Compound  System  Theory  Remark  Result
a free-standing (110) film of 2 cation layers cut from tetragonal (P42/nmc) HfO2  indexed on a 3.6 × 3.6 × 5.2 Å cell, with 2 H2O taken up on each face per 26 Å² cell  PBEsol on r2SCAN+rVV10 geometries  the same calculation in r2SCAN+rVV10 missed its lab check; the bare film was held to its symmetry  ΔE per adsorbed H$_2$O with respect to the clean film (negative when adsorption is favored) -2.494 eV
slab model of the orthorhombic Pca21 ZrO$_2$ (011) surface (free-standing, 8 cation layers)  polar axis c, with 1 × (F⁻ added on the positive face and H⁺ added on the negative face) per 38 Å² cell  r2SCAN on r2SCAN+rVV10 geometries  not checked against measurements; rough, as the bare film leaves this phase  E$_{ads}$ per charge pair put on the faces of the bare film by taking up HF (negative if favourable) -1.433 eV
a free-standing (010) film of 2 cation layers cut from polar orthorhombic (Pca21) Hf0.5Zr0.5O2  polar axis c, Hf and Zr in alternate planes, with 2 H2O taken up on each face per 27 Å² cell  one-shot HSE06 on r2SCAN+rVV10 orbitals and geometries  the same calculation in r2SCAN+rVV10 missed its lab check; rough, as the bare film leaves this phase  ΔE per adsorbed H$_2$O with respect to the clean film (negative when adsorption is favored) -1.331 eV